gas-phase reaction AlCl2(OMe) → AlHCl2 + HCHO
functional: ωB97M-V//PBE0-D3(BJ)
remark: not checked against measurements
reaction enthalpy at 298 K: 211.6 kJ/mol
Gibbs energy of reaction at 298 K and 1 bar: 169 kJ/mol
Gibbs energy of reaction at 500 K and 1 bar: 138 kJ/mol
Gibbs energy of reaction at 700 K and 1 bar: 107 kJ/mol

gaseous MgI(NH2), name: amidoiodomagnesium
functional: ωB97X-D3(BJ)
Hirshfeld charge on the Mg atom: 0.64 e
Hirshfeld charge on the I atom: -0.31 e
Hirshfeld charge on the amido ligand: -0.34 e

gas-phase electron-impact dissociative ionization e + AlH(OSiH₃) → Al(OSiH₃)⁺ + H + 2e
functional: B2GP-PLYP-D3(BJ)//ωB97X-D3(BJ)
remark: not checked against measurements
thermochemical threshold energy at 0 K: 10.19 eV

gaseous WOF3(AsH3), name: (arsine)trifluorooxotungsten
functional: ωB97M-V//ωB97X-D3(BJ)
remark: not checked against measurements; a ground state's spin is unsure
adiabatic electron affinity: 1.29 eV

a-InGaZnO₄ (cooling rate 270 K/ps), O atom (neighbours Ga at 1.83 Å (which has 4 O), Zn at 2.07 Å (4 O), Zn at 2.07 Å (3 O), In at 2.14 Å (6 O); 3.06 Å from the defect) at an O vacancy (charge +2; the missing O was bonded to 1 In, 1 Ga and 1 Zn; nearest metals Zn at 2.1 Å, In at 2.5 Å, Ga at 3.0 Å, Ga at 3.1 Å and Ga at 3.5 Å)
functional: r2SCAN with a full core hole
remark: such values missed their lab check; a learned potential made the glass
shift of the onset of the O K-edge absorption (relative to the same atom without the defect): 0.70 eV
shift of the centroid of the O K-edge absorption (relative to the same atom without the defect): 0.32 eV

bare Mo(110) surface, reaction Ru(tmm)(CO)3 → Ru(tmm)(CO)2* + CO* (Ru(tmm)(CO)3 = tricarbonyl(trimethylenemethane)ruthenium) at a full inhibitor layer of 3-hexyne (bound by hexyne → C6H9* + ½ H2; 3.3 per nm²), 1.54 nm² cell
functional: r2SCAN+rVV10
remark: not checked against measurements; from a constrained structure, not a true saddle
transition-state energy (relative to the separated reactants): 1.39 eV
activation barrier (from the adsorbed state): 1.90 eV
shift of the transition-state energy by the inhibitor (inhibited less uninhibited surface, each at its best site): 6.74 eV

wurtzite Al0.75Sc0.25N with Zn on 8.33% of the cation sites and Zr on 8.33% of the cation sites, stress-free, one quasi-random Al28Sc12Zr4Zn4N48 cell
functional: r2SCAN+rVV10
remark: this method missed its lab check
optical permittivity perpendicular to c: 5.28
optical permittivity along c: 5.56

Al adatom on Al/Ti-terminated L10 TiAl(101), ideal cut
functional: RPBE
remark: the same calculation in r2SCAN missed its lab check on pure metals' adatoms; uses lower magnetic states in which it wasn't relaxed
migration barrier (along [010]): 0.02 eV
activation energy of diffusion, formation plus migration (along [010], stoichiometric crystal at 300 °C): 1.16 eV
migration barrier (across [010]): 0.12 eV
activation energy of diffusion, formation plus migration (across [010], stoichiometric crystal at 300 °C): 1.26 eV

2H-WSe2 in P63/mmc, Ba on W's site
functional: DD-RSH-CAM
distance from the Ba atom to its nearest neighbour, Se (charge +1): 2.78 Å
displacement of the Ba atom from the lattice site (charge +1): 0.62 Å
distance from the Ba atom to its nearest neighbour, Se (charge 0): 2.82 Å
displacement of the Ba atom from the lattice site (charge 0): 0.36 Å
distance from the Ba atom to its nearest neighbour, Se (charge -1): 2.86 Å
displacement of the Ba atom from the lattice site (charge -1): 0.08 Å

wurtzite AlN with Mg on 16.7% of the cation sites and Zr on 16.7% of the cation sites, (0001) film at +2% biaxial strain, one quasi-random Al32Mg8Zr8N48 cell, single domain
functional: LDA
remark: not checked against measurements
piezoelectric constant e33: 3.38 C/m²
piezoelectric constant e31: -0.73 C/m²
piezoelectric constant e15: -0.20 C/m²
piezoelectric constant e31,f of a clamped film: -3.31 C/m²

elemental silicon-I, vacancy complexed with the oxygen interstitial, net spin 1 μB at charge +1 and 0 μB at charge 0
functional: DD-r2SCAN
remark: a lower electronic state was found; from an extrapolated curve; such values missed their lab check
relaxation energy (charge +1, from the geometry of charge 0): 0.51 eV
Huang Rhys factor (charge +1, from the geometry of charge 0): 31

amorphous Si₃N₄ with 4.3×10¹⁴ cm⁻² NH₂ and 4.3×10¹⁴ cm⁻² NH, reaction N-H* + SiMe3(NHSiMe3) → N-SiMe3* + SiMe3(NH2) (SiMe3(NHSiMe3) = hexamethyldisilazane), 1.16 nm² cell
functional: r2SCAN+rVV10
remark: one patch of a glass that a learned potential made; the slab has a lower form
H-N distance at the transition state (a bond that the reaction forms): 1.46 Å
Si-N distance at the transition state (a bond that the reaction forms): 1.92 Å
N-H distance at the transition state (a bond that the reaction breaks): 1.15 Å
Si-N distance at the transition state (a bond that the reaction breaks): 2.15 Å
lower bound on the transition state's imaginary frequency: 637 cm-1
zero-point correction to the transition-state energy (relative to the separated reactants): -0.04 eV

gas-phase dissociative ionization e⁻ + AlMe3(C2H4) → AlMe2(C2H4) + CH3⁺ + 2 e⁻
functional: B2GP-PLYP-D3(BJ)//ωB97X-D3(BJ)
remark: not checked against measurements
thermochemical threshold energy at 0 K: 12.42 eV

gas-phase conversion of CuCl to Cu(NH₂NH) via protonolysis by N₂H₄ with release of HCl
functional: PBE0-D3(BJ)//ωB97X-D3(BJ)
remark: the same calculation in ωB97M-V missed its lab check on transition metals' reaction enthalpies
reaction enthalpy at 298 K: 138.7 kJ/mol

CH₃CH(CH₃)OH_ads on copper (111)
functional: r2SCAN+rVV10//rev-vdW-DF2
remark: the same calculation in rev-vdW-DF2 missed its lab check on binding energies
harmonic free energy of adsorption at 10 Pa (200 °C): 0.47 eV
harmonic free energy of adsorption at 10 Pa (300 °C): 0.71 eV
harmonic free energy of adsorption at 10 Pa (400 °C): 0.94 eV

amorphous MoO₃ surface bearing 4.1 OH groups per square nanometer, a model of the native oxide on Mo metal, reaction Ru(C6H6)(chd) → C12H13Ru* + H* (by C-H scission; Ru(C6H6)(chd) = (benzene)(1,3-cyclohexadiene)ruthenium), 1.46 nm² cell
functional: rev-vdW-DF2//r2SCAN+rVV10
remark: not checked against measurements; one patch of a glass that a learned potential made
reaction energy (from the separated reactants to the adsorbed products): -0.74 eV

o-Hf₀.₅Zr₀.₅O₂(100) on a-SiO₂, Zr atom (bonded to 7 O at 2.03 to 2.37 Å; 6.3 Å into the orthorhombic Hf0.5Zr0.5O2 from the interface) in a stack
functional: PBEsol ΔSCF on HSE06 geometries
remark: atoms' shifts narrowly missed their lab check; one small model of the interface; the alloy is an ordered stand-in
core-level Zr 3d binding-energy shift (relative to the mean line inside the orthorhombic Hf0.5Zr0.5O2): -0.01 eV
initial-state part of the Zr 3d shift (relative to the mean line inside the orthorhombic Hf0.5Zr0.5O2): -0.02 eV
final-state (screening) part of the Zr 3d shift (relative to the mean line inside the orthorhombic Hf0.5Zr0.5O2): 0.01 eV

NH3 adsorbed on bare W(110), coverage 0.88 per nm², intact
functional: RPBE
shortest bond from adsorbate N to surface W: 2.33 Å

tetragonal pentatungsten trisilicide
functional: PBEsol
remark: not checked against measurements
ballistic conductance per area (across the (001) plane): 0.444 ×10¹⁵ S/m²
ballistic conductance per area (across the (100) plane): 0.515 ×10¹⁵ S/m²
ballistic conductance per area (across the (110) plane): 0.492 ×10¹⁵ S/m²
ballistic conductance per area (across the (101) plane): 0.474 ×10¹⁵ S/m²
ballistic conductance per area (across the (111) plane): 0.482 ×10¹⁵ S/m²
ballistic conductance per area (mean over all planes): 0.495 ×10¹⁵ S/m²

(112̄1)/(112̄1) symmetric tilt interface with common [11̄00] axis between two grains of hcp Hf
functional: RPBE
remark: not checked against measurements
work of separation: 3.23 J/m²

clean CoSi₂(111) surface with Si–Co–Si trilayer termination, C atom (bonded to 3 H and N; one of 3 alike) of intact adsorbed NMe3, coverage 0.91 per nm²
functional: PBEsol ΔSCF on r2SCAN+rVV10 geometries
remark: its lab check passed, but had no case like this
core-level C 1s binding energy (from the Fermi level, calibrated to one measured line): 285.78 eV

α-Al2O3 in R-3c, Be migration by the vacancy mechanism, path: the lowest for long-range travel within one plane, on Al's site, paired with a vacancy of Al, charge -4
functional: HSE06
remark: the pair may not be bound; a rival form or path lies close; not checked against measurements
lowest principal value of the saddle's elastic dipole less the ground state's orientation average (positive if it expands the crystal): -1.8 eV
middle principal value of the saddle's elastic dipole less the ground state's orientation average (positive if it expands the crystal): 8.4 eV
highest principal value of the saddle's elastic dipole less the ground state's orientation average (positive if it expands the crystal): 19.7 eV

an O vacancy near the interface of Al2O3 on Al0.25Ga0.75N(0001), 0.8 Å into the amorphous Al2O3 from interface 1, the Ga face, (0001), of Al0.25Ga0.75N against Al2O3
functional: r2SCAN
remark: one site in one model; a metastable level in HSE06; a nearby site is lower; a lower state of another sort isn't counted; a lower structure may be missing; the same calculation in HSE06 missed its lab check
transition level above valence band of Al0.25Ga0.75N (+2/+1): 1.76 eV

Si–N bond scission by H₃PO₄ in water for the SiH₂(NH₂)–NHSiH₃ cluster model of H-rich SiN_x or polysilazane, 3 further explicit waters, etchant at 1 mol/L, associative path
functional: PBE0-D3(BJ)/SMD//B3LYP-D4
remark: this method missed its lab check
Gibbs energy of the reactant complex relative to the separated reactants (25 °C): -9.9 kJ/mol
Gibbs energy of the first transition state relative to the separated reactants (Si-O forms, 25 °C): 5.2 kJ/mol
Gibbs energy of the first intermediate relative to the separated reactants (adduct, 25 °C): -36.2 kJ/mol
Gibbs energy of the second transition state relative to the separated reactants (2 H transfers, 25 °C): -10.9 kJ/mol
Gibbs energy of the second intermediate relative to the separated reactants (adduct, 25 °C): -43.3 kJ/mol
Gibbs energy of the product complex relative to the separated reactants (25 °C): -65.1 kJ/mol